DFT results

crystal; symmetry; system; functional; result
NiNb2Se6; C2/m; -; r2SCAN+rVV10; E_form -0.79 eV/atom
AlRuC; P21/m, monoclinic; -; r2SCAN; ⟨d⟩ from the Al site to its 2 NNs 2.338 Å
K2FeRuO6; R3m; -1% uniaxial strain along [0001]; PBEsol; net spin moment 0.13 μB per atom
MoAu4; I4/m; -; r2SCAN; average volume per atom 17.1 Å^3/atom